Q: What does AM05 give for Mg2Na2SbP (Cm) (remark: doubtful: it includes the strain energy of another functional's geometry)?
A: The energy of mixing from NaMgP and NaMgSb in the P63mc structure is 15.85 meV/atom.